First-principles data

According to r2SCAN + Boltzmann transport, hcp Ru(10-10) roughened by 0.5 monolayer of its own atoms on random lattice sites and then under a thin melt-quenched RuO2 layer (42 at./nm² overlayer, 2-sample average, termination with as-cut d12 = 0.78 Å, surface cell A = 92 Å²) (remark: this method missed its lab check; a learned potential made the layer) has a 1 − p, with p the Fuchs specularity parameter (0 for specular reflection) of 0.825, a Δρ·d per surface, thick-film limit, averaged over current directions of 5.58 μΩ cm nm, a surface-scattering contribution to the resistivity–thickness product per surface, thick-film limit, current along [12̄10] of 7.64 μΩ cm nm and a surface-scattering contribution to the resistivity–thickness product per surface, thick-film limit, current along [0001] of 3.53 μΩ cm nm.

According to LDA, Ti-substituted ZrO₂ (monoclinic, P21/c) with a Ti cation fraction of 6.25% (lattice-matched to the polar phase's (111) plane under +1% biaxial strain, own minimum-energy orientation, cation disorder from a single Zr₃₀Ti₂O₆₄ SQS) (remark: not checked against measurements) has a one third of the trace of the static dielectric tensor at fixed strain of 22.1, a zero-frequency out-of-plane permittivity, strain-clamped, with long axis roughly 55° and twofold axis roughly 55° from the film normal and the normal in the obtuse monoclinic angle of 23.4, a mean optical dielectric constant of 5.64, a smallest principal component of the clamped static dielectric tensor of 18.9, a median principal value of the static relative permittivity tensor, constant strain of 22.9 and a maximum principal value of the clamped static dielectric tensor (constant strain) of 24.6.

According to PBEsol, tin at the zinc position in IGZO (ZnInGaO₄) (space group R3m) (ordered model, q = +2) (remark: its small supercell probably lowers the symmetry) has a minimum principal value of the onsite force-constant tensor Φii of the tin atom of 24.9 eV/Å², an on-site force constant of Sn along the intermediate principal axis of 26.6 eV/Å² and an on-site force constant of Sn along the stiffest direction of 26.6 eV/Å².

At the r2SCAN+rVV10 level, HfF₄ adsorbed on the hydroxylated α-Al₂O₃ (0001) surface (15.3 bridging OH nm⁻²) (molecular adsorption, coverage 0.73 nm⁻²) (remark: not checked against measurements) shows an electronic adsorption energy ΔE_ads, exothermic negative of -2.50 eV.

According to r2SCAN+rVV10, OH on S's site in free-standing monolayer 1T-SnS2 (remark: depends on the cell's size; not checked against measurements) has a formation energy when neutral (from O2 gas, H2 gas and α-S) of -1.60 eV.

At the PBEsol level, the (21-31) twin boundary in hcp Hf (remark: not checked against measurements; may depend on the cell's size; the boundary is a wide layer) shows a work of separation (W_sep) of 3.36 J/m^2.

According to HSE06, O vacancy near the amorphous HfO₂/amorphous In₂O₃ interface (0.0 Å into the amorphous HfO2 from interface 1, total charge +1, reaction: H in the O vacancy → the vacancy + H on a nearby anion) (remark: one path at one site in one model; an end point may not be fully relaxed; may include a change elsewhere in the stack; more than one step, with one saddle converged; not checked against measurements) has a forward energy barrier of 2.12 eV.

At the DD-r2SCAN level, selenium at a substitutional site in carbon (C) (space group Fd3̄m) (lowest-energy configuration for each charge state) shows a lowest eigenvalue of the elastic dipole tensor in charge state 0 (positive for lattice expansion) of 15.0 eV, a second-largest principal component of the elastic dipole tensor for charge state 0 (positive if the defect expands the lattice) of 49.8 eV and an elastic dipole tensor, max. principal value (q = 0, > 0 for expansion) of 49.8 eV.

At the PBEsol level, monoclinic ZrO₂, space group P21/c, doped with calcium (6.25% of cation sites) and containing 3.12% compensating oxygen vacancies (fully relaxed Zr₃₀Ca₂O₆₂ supercell, one special quasi-random structure) (remark: not checked against measurements) shows a mean optical dielectric constant of 5.14.

According to harmonic transition-state theory on r2SCAN+rVV10//rev-vdW-DF2, the decomposition of SiCl₃CH₃* into CH₃* + SiCl₃* on the Si-terminated (021) facet of TiSi₂ in the C49 structure (cell axes a < c < b) (remark: the same calculation in rev-vdW-DF2 missed its lab check on barriers) has a log10(k1/s⁻¹), forward step, T = 200 °C of -7.4, a log10(k1/s⁻¹), forward step, T = 300 °C of -4.0, a log10(k1/s⁻¹), forward step, T = 400 °C of -1.6, a log10 of the reverse rate coefficient in s⁻¹ per surface site at 300 °C, for unit coverages of the reacting species of -10.9 and a log10 of the reactive sticking coefficient at 300 °C of -17.0.

At the B2GP-PLYP-D3(BJ)//ωB97X-D3(BJ) level, gaseous BH3 (name: borane) shows an IE_v of 13.15 eV and an adiabatic ionisation potential (AIP) of 11.86 eV.

At the r2SCAN level, chlorine at the coincidence-lattice interface of molybdenum (110) with the (0001) face of β-phase Si₃N₄ (most compressed Mo site substituted (one solute per 1.05 nm²), 15:2 commensurate cells, misorientation 19.5°, Si₃N₄ strains 3.6% and 1.5%) (remark: not checked against measurements; an idealized interface, with no sites tried inside the Si3N4) shows an impurity segregation energy with respect to the substitutional position in bulk Mo (negative = attractive) of -1.62 eV.